Relaxed structures from a DFT study of these cases:
- TiBr4 adsorbed on a full inhibitor layer of aniline (bound by aniline → C6H6N* + ½ H2; 4.5 per nm²) on bare TiN(100)
- the reaction [C6H6N]* + TiBr4 → Br* + [C6H6N]TiBr3 at a full inhibitor layer of aniline (bound by aniline → C6H6N* + ½ H2; 4.5 per nm²) on bare TiN(100)
- TiBr4 adsorbed on a full inhibitor layer of aniline (bound by aniline → C6H6N* + ½ H2; 4.5 per nm²), less one molecule per cell, on bare TiN(100)
- the reaction TiBr4 → TiBr3* + Br* at a full inhibitor layer of aniline (bound by aniline → C6H6N* + ½ H2; 4.5 per nm²), less one molecule per cell, on bare TiN(100)
- the reaction [C6H5N]H* + TiBr4 → [C6H5N]TiBr3* + HBr at a full inhibitor layer of aniline (bound by aniline → C6H6N* + ½ H2; 4.5 per nm²), less one molecule per cell, on bare TiN(100)

They can include metastable forms and reference structures, such as a clean host or a free molecule. Learned potentials proposed many of the starting structures, and made any amorphous part.

A slab (Br4C48H48N88Ti81), relaxed in r2SCAN+rVV10 with the first 80 atoms held:
269
Lattice="13.3585 0 0 0 13.3585 0 0 0 32.5" pbc="T T F"
N 0 0 6
N 6.679 0 6
Ti 4.676 0.668 6
Ti 11.355 0.668 6
N 2.672 1.336 6
N 9.351 1.336 6
Ti 0.668 2.004 6
Ti 7.347 2.004 6
N 5.343 2.672 6
N 12.023 2.672 6
Ti 3.34 3.34 6
Ti 10.019 3.34 6
N 1.336 4.008 6
N 8.015 4.008 6
Ti 6.011 4.676 6
Ti 12.691 4.676 6
N 4.008 5.343 6
N 10.687 5.343 6
Ti 2.004 6.011 6
Ti 8.683 6.011 6
N 0 6.679 6
N 6.679 6.679 6
Ti 4.676 7.347 6
Ti 11.355 7.347 6
N 2.672 8.015 6
N 9.351 8.015 6
Ti 0.668 8.683 6
Ti 7.347 8.683 6
N 5.343 9.351 6
N 12.023 9.351 6
Ti 3.34 10.019 6
Ti 10.019 10.019 6
N 1.336 10.687 6
N 8.015 10.687 6
Ti 6.011 11.355 6
Ti 12.691 11.355 6
N 4.008 12.023 6
N 10.687 12.023 6
Ti 2.004 12.691 6
Ti 8.683 12.691 6
Ti 0 0 8.112
Ti 6.679 0 8.112
N 4.676 0.668 8.112
N 11.355 0.668 8.112
Ti 2.672 1.336 8.112
Ti 9.351 1.336 8.112
N 0.668 2.004 8.112
N 7.347 2.004 8.112
Ti 5.343 2.672 8.112
Ti 12.023 2.672 8.112
N 3.34 3.34 8.112
N 10.019 3.34 8.112
Ti 1.336 4.008 8.112
Ti 8.015 4.008 8.112
N 6.011 4.676 8.112
N 12.691 4.676 8.112
Ti 4.008 5.343 8.112
Ti 10.687 5.343 8.112
N 2.004 6.011 8.112
N 8.683 6.011 8.112
Ti 0 6.679 8.112
Ti 6.679 6.679 8.112
N 4.676 7.347 8.112
N 11.355 7.347 8.112
Ti 2.672 8.015 8.112
Ti 9.351 8.015 8.112
N 0.668 8.683 8.112
N 7.347 8.683 8.112
Ti 5.343 9.351 8.112
Ti 12.023 9.351 8.112
N 3.34 10.019 8.112
N 10.019 10.019 8.112
Ti 1.336 10.687 8.112
Ti 8.015 10.687 8.112
N 6.011 11.355 8.112
N 12.691 11.355 8.112
Ti 4.008 12.023 8.112
Ti 10.687 12.023 8.112
N 2.004 12.691 8.112
N 8.683 12.691 8.112
Ti 4.7 0.65 10.221
Ti 11.378 0.651 10.222
N 2.678 1.329 10.238
N 9.357 1.329 10.238
Ti 0.67 2.003 10.23
Ti 7.349 2.003 10.231
N 5.337 2.678 10.243
N 12.017 2.678 10.242
Ti 3.311 3.356 10.223
Ti 9.99 3.355 10.223
Ti 6.056 4.687 10.23
Ti 12.736 4.687 10.231
N 10.687 5.343 10.249
Ti 1.961 6.003 10.223
Ti 8.641 6.003 10.221
Ti 4.699 7.329 10.222
Ti 11.379 7.33 10.221
N 2.678 8.008 10.238
N 9.358 8.008 10.238
Ti 0.67 8.682 10.231
Ti 7.35 8.683 10.229
N 5.338 9.357 10.242
N 12.017 9.358 10.242
Ti 3.311 10.034 10.222
Ti 9.991 10.035 10.222
Ti 6.056 11.367 10.23
Ti 12.735 11.367 10.23
N 4.007 12.022 10.249
N 10.687 12.023 10.249
Ti 1.961 12.682 10.222
Ti 8.64 12.683 10.222
N 6.677 0.007 10.258
N 13.356 0.007 10.258
N 1.338 4.001 10.255
N 8.017 4.001 10.254
N 4.007 5.343 10.25
N 6.677 6.686 10.257
N 13.356 6.686 10.258
N 1.338 10.68 10.254
N 8.018 10.681 10.254
Ti 2.664 1.341 12.224
Ti 9.341 1.341 12.227
Ti 5.35 2.663 12.224
Ti 12.029 2.663 12.224
Ti 4.002 5.345 12.242
Ti 10.681 5.345 12.239
Ti 2.664 8.02 12.225
Ti 9.344 8.021 12.224
Ti 5.351 9.342 12.223
Ti 12.03 9.343 12.224
Ti 4.001 12.024 12.239
Ti 10.681 12.025 12.239
N 4.645 0.668 12.327
N 11.324 0.669 12.328
N 0.671 2.005 12.331
N 7.349 2.005 12.334
N 3.36 3.331 12.338
N 10.04 3.332 12.335
N 6.006 4.679 12.339
N 12.684 4.679 12.341
N 2.015 6.016 12.328
N 8.696 6.016 12.325
N 4.646 7.347 12.327
N 11.325 7.348 12.327
N 0.67 8.685 12.333
N 7.352 8.686 12.329
N 3.361 10.01 12.336
N 10.041 10.011 12.335
N 6.006 11.358 12.339
N 12.684 11.359 12.341
N 2.015 12.695 12.326
N 8.694 12.696 12.326
Ti 1.368 4 12.544
Ti 8.048 4.003 12.543
Ti 6.654 6.672 12.521
Ti 13.329 6.67 12.531
Ti 1.369 10.681 12.54
Ti 8.05 10.681 12.54
Ti 6.649 13.35 12.53
Ti 13.33 13.351 12.528
H 2.836 1.733 14.448
H 9.575 1.777 14.413
H 2.82 8.412 14.435
H 9.537 8.428 14.436
N 6.574 0.163 14.493
N 13.266 0.175 14.491
N 1.423 4.03 14.502
N 8.111 4.035 14.5
N 13.251 6.844 14.493
N 6.594 6.862 14.479
N 1.433 10.723 14.498
N 8.119 10.721 14.497
H 5.191 4.581 14.605
H 11.826 4.571 14.611
H 5.147 11.249 14.582
H 11.84 11.263 14.608
H 0.465 0.979 14.777
H 7.135 0.961 14.788
H 1.031 4.916 14.82
H 7.719 4.916 14.831
H 0.453 7.646 14.782
H 7.154 7.664 14.765
H 1.058 11.614 14.818
H 7.734 11.608 14.818
C 2.462 2.029 15.427
C 9.156 2.022 15.388
C 2.433 8.698 15.411
C 9.141 8.707 15.411
C 11.874 5.124 15.545
C 5.207 5.152 15.528
C 5.203 11.785 15.525
C 11.897 11.81 15.545
C 1.761 3.242 15.572
C 8.44 3.224 15.555
C 12.599 6.331 15.594
C 5.925 6.363 15.575
C 1.751 9.921 15.563
C 8.445 9.922 15.562
C 5.931 12.989 15.591
C 12.626 13.014 15.596
H 10.01 0.274 16.28
H 3.248 6.946 16.327
H 9.966 6.96 16.33
H 3.325 0.306 16.358
C 2.795 1.237 16.516
C 9.469 1.196 16.457
C 2.734 7.885 16.493
C 9.443 7.894 16.494
H 10.821 3.62 16.642
H 4.139 3.663 16.63
H 4.164 10.257 16.602
H 10.848 10.303 16.641
C 4.637 4.622 16.677
C 11.33 4.573 16.698
C 4.672 11.21 16.672
C 11.36 11.254 16.699
C 6.043 0.257 16.848
C 12.739 0.299 16.845
C 5.997 7.038 16.81
C 12.699 6.982 16.84
H 6.571 1.201 16.918
H 13.273 1.241 16.902
C 1.432 3.632 16.889
C 8.089 3.575 16.878
H 13.226 7.928 16.895
H 6.526 7.983 16.86
C 1.418 10.303 16.881
C 8.103 10.3 16.879
H 0.909 4.571 17.04
H 7.588 11.242 17.035
H 0.914 11.25 17.039
H 7.56 4.507 17.051
C 9.104 1.559 17.748
C 2.464 1.645 17.803
C 2.392 8.28 17.781
C 9.088 8.284 17.78
C 8.425 2.76 17.945
C 11.46 5.216 17.924
C 4.725 5.296 17.89
C 5.407 6.509 17.944
C 4.818 11.827 17.91
C 11.502 11.89 17.927
C 1.787 2.852 17.976
C 12.144 6.429 17.981
C 1.742 9.5 17.961
C 8.426 9.498 17.959
C 5.503 13.038 17.984
C 12.191 13.1 17.986
H 9.348 0.915 18.583
H 2.632 7.645 18.625
H 9.325 7.649 18.624
H 2.733 1.032 18.654
H 11.033 4.776 18.817
H 4.265 4.878 18.776
H 4.407 11.366 18.799
H 11.082 11.445 18.821
H 5.62 0.183 18.937
H 12.302 0.261 18.932
H 8.142 3.065 18.946
H 12.246 6.954 18.925
H 5.477 7.054 18.879
H 1.53 3.192 18.973
H 1.475 9.83 18.959
H 8.148 9.821 18.956
Br 5.486 2.651 20.638
Br 7.947 5.577 20.58
Br 4.3 6.155 21.627
Ti 6.1 4.654 21.693
Br 6.665 4.223 23.914

A slab (Br4C48H48N88Ti81), relaxed in r2SCAN+rVV10 with the first 80 atoms held:
269
Lattice="13.3585 0 0 0 13.3585 0 0 0 32.5" pbc="T T F"
N 0 0 6
N 6.679 0 6
Ti 4.676 0.668 6
Ti 11.355 0.668 6
N 2.672 1.336 6
N 9.351 1.336 6
Ti 0.668 2.004 6
Ti 7.347 2.004 6
N 5.343 2.672 6
N 12.023 2.672 6
Ti 3.34 3.34 6
Ti 10.019 3.34 6
N 1.336 4.008 6
N 8.015 4.008 6
Ti 6.011 4.676 6
Ti 12.691 4.676 6
N 4.008 5.343 6
N 10.687 5.343 6
Ti 2.004 6.011 6
Ti 8.683 6.011 6
N 0 6.679 6
N 6.679 6.679 6
Ti 4.676 7.347 6
Ti 11.355 7.347 6
N 2.672 8.015 6
N 9.351 8.015 6
Ti 0.668 8.683 6
Ti 7.347 8.683 6
N 5.343 9.351 6
N 12.023 9.351 6
Ti 3.34 10.019 6
Ti 10.019 10.019 6
N 1.336 10.687 6
N 8.015 10.687 6
Ti 6.011 11.355 6
Ti 12.691 11.355 6
N 4.008 12.023 6
N 10.687 12.023 6
Ti 2.004 12.691 6
Ti 8.683 12.691 6
Ti 0 0 8.112
Ti 6.679 0 8.112
N 4.676 0.668 8.112
N 11.355 0.668 8.112
Ti 2.672 1.336 8.112
Ti 9.351 1.336 8.112
N 0.668 2.004 8.112
N 7.347 2.004 8.112
Ti 5.343 2.672 8.112
Ti 12.023 2.672 8.112
N 3.34 3.34 8.112
N 10.019 3.34 8.112
Ti 1.336 4.008 8.112
Ti 8.015 4.008 8.112
N 6.011 4.676 8.112
N 12.691 4.676 8.112
Ti 4.008 5.343 8.112
Ti 10.687 5.343 8.112
N 2.004 6.011 8.112
N 8.683 6.011 8.112
Ti 0 6.679 8.112
Ti 6.679 6.679 8.112
N 4.676 7.347 8.112
N 11.355 7.347 8.112
Ti 2.672 8.015 8.112
Ti 9.351 8.015 8.112
N 0.668 8.683 8.112
N 7.347 8.683 8.112
Ti 5.343 9.351 8.112
Ti 12.023 9.351 8.112
N 3.34 10.019 8.112
N 10.019 10.019 8.112
Ti 1.336 10.687 8.112
Ti 8.015 10.687 8.112
N 6.011 11.355 8.112
N 12.691 11.355 8.112
Ti 4.008 12.023 8.112
Ti 10.687 12.023 8.112
N 2.004 12.691 8.112
N 8.683 12.691 8.112
Ti 4.7 0.652 10.222
Ti 11.378 0.652 10.223
N 2.678 1.33 10.239
N 9.357 1.33 10.239
Ti 0.67 2.003 10.231
Ti 7.35 2.003 10.232
N 5.338 2.678 10.243
N 12.017 2.678 10.243
Ti 3.311 3.355 10.225
Ti 9.99 3.354 10.224
Ti 6.055 4.686 10.229
Ti 12.736 4.687 10.23
Ti 1.961 6.004 10.223
Ti 8.641 6.004 10.221
Ti 4.699 7.33 10.223
Ti 11.38 7.331 10.222
N 2.678 8.009 10.239
N 9.358 8.009 10.239
Ti 0.671 8.682 10.232
Ti 7.35 8.683 10.23
N 5.338 9.357 10.242
N 12.017 9.358 10.243
Ti 3.311 10.034 10.223
Ti 9.991 10.034 10.223
Ti 6.056 11.366 10.229
Ti 12.735 11.366 10.229
Ti 1.962 12.683 10.222
Ti 8.641 12.684 10.222
N 6.677 0.006 10.258
N 13.356 0.006 10.258
N 1.338 4.002 10.255
N 8.017 4.002 10.255
N 4.007 5.343 10.252
N 10.687 5.343 10.25
N 6.678 6.685 10.257
N 13.357 6.685 10.259
N 1.338 10.681 10.254
N 8.018 10.682 10.254
N 4.008 12.023 10.25
N 10.687 12.023 10.251
Ti 2.663 1.342 12.226
Ti 9.34 1.342 12.228
Ti 5.352 2.663 12.226
Ti 12.032 2.663 12.225
Ti 4.003 5.346 12.243
Ti 10.681 5.346 12.24
Ti 2.663 8.022 12.227
Ti 9.343 8.022 12.226
Ti 5.354 9.341 12.224
Ti 12.032 9.342 12.225
Ti 4.002 12.024 12.24
Ti 10.682 12.026 12.24
N 4.645 0.669 12.326
N 11.325 0.67 12.327
N 0.671 2.005 12.329
N 7.349 2.005 12.33
N 3.36 3.332 12.337
N 10.04 3.333 12.334
N 6.006 4.679 12.339
N 12.685 4.679 12.34
N 2.015 6.016 12.326
N 8.696 6.016 12.323
N 4.646 7.348 12.326
N 11.325 7.349 12.326
N 0.671 8.685 12.331
N 7.352 8.686 12.326
N 3.361 10.01 12.334
N 10.041 10.011 12.334
N 6.006 11.358 12.338
N 12.685 11.359 12.339
N 2.016 12.695 12.323
N 8.694 12.696 12.324
Ti 1.368 4.001 12.544
Ti 8.048 4.003 12.542
Ti 6.654 6.668 12.519
Ti 13.329 6.667 12.527
Ti 1.368 10.683 12.538
Ti 8.049 10.683 12.539
Ti 6.649 13.348 12.527
Ti 13.33 13.349 12.523
H 2.878 1.755 14.446
H 9.594 1.782 14.408
H 2.845 8.426 14.431
H 9.558 8.437 14.434
N 6.577 0.162 14.489
N 13.27 0.173 14.487
N 1.418 4.025 14.501
N 8.104 4.027 14.499
N 13.254 6.842 14.489
N 6.597 6.857 14.476
N 1.43 10.721 14.496
N 8.112 10.715 14.496
H 5.163 4.589 14.614
H 11.794 4.585 14.606
H 5.111 11.268 14.583
H 11.81 11.277 14.605
H 0.476 0.972 14.772
H 7.147 0.955 14.783
H 1.011 4.902 14.823
H 7.701 4.902 14.833
H 0.463 7.638 14.777
H 7.165 7.654 14.759
H 1.045 11.607 14.818
H 7.716 11.597 14.819
C 2.484 2.035 15.422
C 9.169 2.022 15.383
C 2.447 8.703 15.406
C 9.152 8.709 15.408
C 11.862 5.133 15.542
C 5.196 5.163 15.537
C 5.192 11.798 15.529
C 11.887 11.818 15.544
C 1.762 3.236 15.569
C 8.441 3.216 15.553
C 12.604 6.329 15.592
C 5.93 6.365 15.577
C 1.752 9.919 15.559
C 8.444 9.917 15.56
C 5.939 12.99 15.591
C 12.633 13.012 15.594
H 10.046 0.284 16.274
H 3.279 6.958 16.32
H 9.997 6.971 16.328
H 3.368 0.322 16.352
C 2.823 1.244 16.511
C 9.495 1.199 16.452
C 2.756 7.891 16.487
C 9.464 7.899 16.492
H 10.799 3.638 16.642
H 4.114 3.692 16.649
H 4.142 10.282 16.612
H 10.826 10.322 16.643
C 4.627 4.643 16.691
C 11.321 4.584 16.698
C 4.667 11.226 16.68
C 11.353 11.265 16.7
C 6.077 0.25 16.85
C 12.769 0.288 16.845
C 6.021 7.039 16.81
C 12.723 6.973 16.84
H 6.622 1.184 16.917
H 13.318 1.221 16.901
C 1.421 3.616 16.886
C 8.087 3.562 16.876
H 13.265 7.91 16.895
H 6.563 7.977 16.854
C 1.414 10.295 16.878
C 8.097 10.29 16.877
H 0.883 4.546 17.038
H 0.901 11.237 17.036
H 7.572 11.226 17.033
H 7.546 4.487 17.051
C 9.131 1.559 17.744
C 2.479 1.641 17.798
C 2.409 8.28 17.776
C 9.107 8.286 17.778
C 8.436 2.751 17.943
C 11.471 5.219 17.926
C 4.731 5.319 17.903
C 5.432 6.522 17.95
C 4.838 11.834 17.919
C 11.515 11.893 17.93
C 1.783 2.837 17.972
C 12.172 6.421 17.984
C 1.745 9.493 17.957
C 8.431 9.492 17.958
C 5.543 13.034 17.99
C 12.223 13.092 17.989
H 9.388 0.919 18.579
H 2.754 1.028 18.647
H 2.656 7.648 18.619
H 9.354 7.655 18.622
H 11.047 4.778 18.821
H 4.27 4.909 18.792
H 4.432 11.373 18.811
H 11.098 11.449 18.826
H 5.683 0.171 18.944
H 12.353 0.246 18.936
H 8.153 3.053 18.944
H 12.291 6.94 18.929
H 5.517 7.068 18.883
H 1.515 3.169 18.97
H 1.474 9.819 18.955
H 8.149 9.812 18.955
Br 8.008 5.574 20.548
Br 5.489 2.69 20.615
Ti 6.161 4.671 21.675
Br 4.39 6.208 21.657
Br 6.755 4.2 23.88

A slab (Br4C48H48N88Ti81), relaxed in r2SCAN+rVV10 with the first 80 atoms held:
269
Lattice="13.3585 0 0 0 13.3585 0 0 0 32.5" pbc="T T F"
N 0 0 6
N 6.679 0 6
Ti 4.676 0.668 6
Ti 11.355 0.668 6
N 2.672 1.336 6
N 9.351 1.336 6
Ti 0.668 2.004 6
Ti 7.347 2.004 6
N 5.343 2.672 6
N 12.023 2.672 6
Ti 3.34 3.34 6
Ti 10.019 3.34 6
N 1.336 4.008 6
N 8.015 4.008 6
Ti 6.011 4.676 6
Ti 12.691 4.676 6
N 4.008 5.343 6
N 10.687 5.343 6
Ti 2.004 6.011 6
Ti 8.683 6.011 6
N 0 6.679 6
N 6.679 6.679 6
Ti 4.676 7.347 6
Ti 11.355 7.347 6
N 2.672 8.015 6
N 9.351 8.015 6
Ti 0.668 8.683 6
Ti 7.347 8.683 6
N 5.343 9.351 6
N 12.023 9.351 6
Ti 3.34 10.019 6
Ti 10.019 10.019 6
N 1.336 10.687 6
N 8.015 10.687 6
Ti 6.011 11.355 6
Ti 12.691 11.355 6
N 4.008 12.023 6
N 10.687 12.023 6
Ti 2.004 12.691 6
Ti 8.683 12.691 6
Ti 0 0 8.112
Ti 6.679 0 8.112
N 4.676 0.668 8.112
N 11.355 0.668 8.112
Ti 2.672 1.336 8.112
Ti 9.351 1.336 8.112
N 0.668 2.004 8.112
N 7.347 2.004 8.112
Ti 5.343 2.672 8.112
Ti 12.023 2.672 8.112
N 3.34 3.34 8.112
N 10.019 3.34 8.112
Ti 1.336 4.008 8.112
Ti 8.015 4.008 8.112
N 6.011 4.676 8.112
N 12.691 4.676 8.112
Ti 4.008 5.343 8.112
Ti 10.687 5.343 8.112
N 2.004 6.011 8.112
N 8.683 6.011 8.112
Ti 0 6.679 8.112
Ti 6.679 6.679 8.112
N 4.676 7.347 8.112
N 11.355 7.347 8.112
Ti 2.672 8.015 8.112
Ti 9.351 8.015 8.112
N 0.668 8.683 8.112
N 7.347 8.683 8.112
Ti 5.343 9.351 8.112
Ti 12.023 9.351 8.112
N 3.34 10.019 8.112
N 10.019 10.019 8.112
Ti 1.336 10.687 8.112
Ti 8.015 10.687 8.112
N 6.011 11.355 8.112
N 12.691 11.355 8.112
Ti 4.008 12.023 8.112
Ti 10.687 12.023 8.112
N 2.004 12.691 8.112
N 8.683 12.691 8.112
Ti 4.707 0.643 10.226
N 2.674 1.331 10.245
N 9.355 1.33 10.244
Ti 0.651 2.028 10.233
Ti 7.354 2.023 10.242
N 5.338 2.678 10.246
Ti 10.016 3.347 10.23
Ti 3.315 3.352 10.222
Ti 6.051 4.687 10.223
Ti 12.725 4.663 10.237
N 4.006 5.344 10.246
N 10.686 5.344 10.244
Ti 1.955 6 10.213
Ti 8.636 5.987 10.22
N 13.352 6.678 10.248
Ti 4.702 7.327 10.211
Ti 11.38 7.333 10.216
N 2.677 8.009 10.234
N 9.357 8.01 10.239
Ti 0.666 8.685 10.21
Ti 7.349 8.68 10.216
N 5.336 9.356 10.243
N 12.011 9.357 10.24
Ti 3.313 10.041 10.226
Ti 9.993 10.057 10.233
N 1.335 10.683 10.25
Ti 6.049 11.363 10.228
Ti 12.716 11.36 10.231
N 4.01 12.02 10.24
Ti 1.976 12.679 10.23
Ti 8.653 12.683 10.24
N 0 0.009 10.261
N 6.685 0.009 10.262
Ti 11.371 0.661 10.251
N 12.015 2.673 10.254
N 1.339 4.004 10.257
N 8.019 4.001 10.26
N 6.677 6.683 10.254
N 8.016 10.685 10.256
N 10.688 12.031 10.267
Ti 2.677 1.345 12.226
Ti 9.354 1.347 12.228
Ti 5.346 2.679 12.23
Ti 10.685 5.349 12.227
Ti 4.003 5.355 12.236
Ti 2.668 8.017 12.215
Ti 9.349 8.02 12.221
Ti 5.343 9.34 12.227
Ti 12.023 9.349 12.228
N 4.667 0.682 12.326
N 0.689 2.012 12.308
N 3.361 3.333 12.342
N 10.019 3.34 12.317
N 5.994 4.684 12.343
N 12.689 4.695 12.331
N 2.018 6.029 12.303
N 8.699 6.013 12.324
N 4.638 7.346 12.317
N 11.329 7.348 12.328
N 0.671 8.659 12.265
N 7.354 8.673 12.271
N 10.017 10.006 12.337
N 5.994 11.341 12.324
N 12.696 11.351 12.306
Ti 3.994 12.006 12.256
N 2.022 12.69 12.324
N 8.684 12.705 12.347
Ti 0.011 13.356 12.347
N 11.346 0.672 12.354
N 7.353 2.03 12.371
Ti 12.006 2.656 12.427
N 3.338 10.01 12.359
Ti 10.695 12.025 12.361
Ti 1.386 4.004 12.523
Ti 6.65 6.699 12.518
Ti 13.333 6.691 12.49
Ti 1.332 10.648 12.516
Ti 8.019 10.655 12.538
Ti 6.65 13.35 12.494
Ti 8.015 4.008 12.608
H 3.902 12.921 14.239
N 6.606 7.109 14.433
H 9.779 8.573 14.444
N 1.039 10.459 14.44
N 12.085 2.72 14.458
N 1.474 4.16 14.485
N 8.106 4.285 14.55
H 11.46 5.001 14.532
N 13.342 6.915 14.456
H 3.018 8.629 14.544
N 7.877 10.505 14.486
N 6.584 13.288 14.486
H 8.528 5.212 14.611
H 7.161 7.936 14.637
H 9.831 1.239 14.683
H 3.115 2.025 14.743
H 12.976 3.178 14.668
H 5.103 4.897 14.746
H 1.037 5.062 14.689
H 0.658 7.623 14.74
H 0.295 11.101 14.707
H 7.226 11.22 14.802
H 7.491 0.119 14.907
Br 0.404 0.166 15.006
Br 10.866 11.757 15.03
C 4.346 12.573 15.17
H 6.639 2.145 15.263
C 9.326 8.779 15.414
C 5.695 12.873 15.448
C 11.681 5.473 15.484
C 2.504 8.825 15.486
C 1.481 9.785 15.545
C 10.329 1.509 15.607
C 11.543 2.241 15.565
C 5.2 5.523 15.63
C 12.657 6.475 15.561
C 5.977 6.687 15.58
C 8.394 9.818 15.557
C 2.8 2.487 15.677
C 1.976 3.623 15.652
C 7.742 3.906 15.825
H 2.455 11.953 15.905
C 6.989 2.754 16.09
C 3.493 12.096 16.152
H 10.507 7.299 16.36
H 10.337 4.208 16.542
H 3.704 7.425 16.542
C 9.791 8.083 16.515
C 11.08 4.984 16.631
C 2.949 8.187 16.631
H 8.579 5.673 16.725
H 6.728 8.321 16.739
H 8.834 0.552 16.798
C 9.747 1.127 16.813
C 12.223 2.334 16.827
H 13.228 2.731 16.839
C 4.7 5.077 16.841
C 12.959 6.984 16.837
C 6.158 7.408 16.774
C 0.937 10.072 16.814
C 6.099 12.71 16.787
H 3.872 1.08 16.865
C 3.237 1.952 16.877
H 4.19 4.133 16.874
C 1.638 4.202 16.893
C 8.087 4.727 16.917
H 1.023 5.092 16.902
H 0.345 7.756 16.917
C 7.998 10.128 16.871
H 0.118 10.776 16.885
Ti 11.9 13.336 16.902
H 7.263 10.902 17.008
H 7.119 12.964 17.05
C 6.656 2.423 17.398
C 3.935 11.89 17.452
H 6.033 1.562 17.582
C 9.375 8.397 17.802
C 5.245 12.225 17.764
C 11.399 5.485 17.888
C 2.448 8.532 17.881
C 10.344 1.433 18.049
C 11.589 2.058 18.04
C 4.91 5.783 18.02
C 12.348 6.498 17.977
C 5.643 6.963 17.975
C 8.482 9.445 17.969
C 1.441 9.492 17.963
C 2.862 2.513 18.094
C 2.058 3.646 18.09
C 7.79 4.364 18.216
H 3.252 11.523 18.205
Br 10.878 11.682 18.398
Br 0.526 13.261 18.358
C 7.082 3.194 18.472
H 9.766 7.848 18.649
H 10.908 5.092 18.77
H 2.831 8.045 18.769
H 5.616 12.11 18.777
H 12.618 6.921 18.939
H 5.821 7.543 18.875
H 1.016 9.774 18.92
H 9.867 1.137 18.97
H 3.195 2.067 19.022
H 12.121 2.239 18.964
H 1.761 4.116 19.022
H 8.071 5.027 19.027
H 4.521 5.397 18.955
H 8.146 9.731 18.96
H 6.813 2.918 19.484
